* dissociation of adsorbed AlH₃(N(CH₃)₃) into adsorbed AlH₃ and adsorbed N(CH₃)₃ on Mo(110) with 8.0 Cl nm⁻² preadsorbed, slab area 1.12 × 10⁻¹⁴ cm² per cell: rev-vdW-DF2 (remark: this method missed its lab check on clean surfaces' barriers; the layer rearranges into a higher form than its reference, and a lower one may exist; it may split as it lands; the barrier may be too high, as the path starts above the reactants' lowest state; only an estimate, as no saddle converged) E_TS − E_IS, with the adsorbed reactant as initial state 2.11 eV
* reaction Hf(HCl)Cp2NCl* → HfCp2NCl* + HCl* on Hf/N-terminated HfN(100): r2SCAN+rVV10//rev-vdW-DF2 (remark: the same calculation in rev-vdW-DF2 missed its lab check; a reactant or product has no intact minimum) E_TS − E_IS, with the adsorbed reactant as initial state 0.01 eV
* the reaction CH3CH2OH* → CH3CH2O* + H* on Ru(0001) precovered with 1.3 hfac per nm², 1.59 nm² cell, hfac: hexafluoroacetylacetonate: rev-vdW-DF2 (remark: this method missed its lab check on clean surfaces' barriers; the barrier may be too high, as the path starts above the reactants' lowest state) E_TS − E_IS, with the adsorbed reactant as initial state 1.20 eV, activation barrier for the back reaction starting from separately adsorbed products 1.66 eV
* reaction chd* → cyclo[CH2CHCHCHCHCH]* + H* on Si/Ti-terminated Ti5Si3(0001), chd: 1,3-cyclohexadiene: optB88-vdW//rev-vdW-DF2 (remark: the same calculation in rev-vdW-DF2 missed its lab check; the program warned about an electronic state) E_TS − E_IS, with the adsorbed reactant as initial state 0.79 eV, transition-state level on the energy profile, with the gas-phase reactant as zero -1.64 eV